First-principles data

Q: What does r²SCAN+rVV10 give for a Hf atom (bonded to 10 C and 2 Cl, and to Ru of the surface) of intact adsorbed HfCp2Cl2 on clean (0001) surface of ruthenium (surface coverage 0.99 nm⁻²) (remark: at best metastable, as a reacted form is lower)?
A: The minimum Hf–C bond length is 2.51 angstrom, the longest Hf-C bond distance is 2.58 angstrom, the minimum Hf–Cl bond length is 2.66 angstrom, the longest Hf-Cl bond distance is 2.71 angstrom, the interatomic distance of the Hf-Ru bond (adsorbate to substrate) is 2.84 angstrom and the height h above the top non-H atom of the adsorbate-free slab is 2.8 angstrom.

Q: What does r²SCAN+rVV10 give for a Hf atom (in C11H13Hf; bonded to 11 C, and to O of the surface) of reacted HfCp2Me2 (split into C11H13Hf (on O) and CH3 (on Si)) on dehydrated amorphous SiO2 with strained, exposed Si sites and 1.4 free OH/nm² (surface coverage 0.69 nm⁻²) (remark: one small patch, and a learned potential made the glass; the surface is metastable, as it has a lower form; other products may be lower)?
A: The minimum Hf–C bond length is 2.25 angstrom, the longest Hf-C bond distance is 2.53 angstrom, the interatomic distance of the Hf-O bond (adsorbate to substrate) is 1.96 angstrom and the height h above the top non-H atom of the adsorbate-free slab is 1.7 angstrom.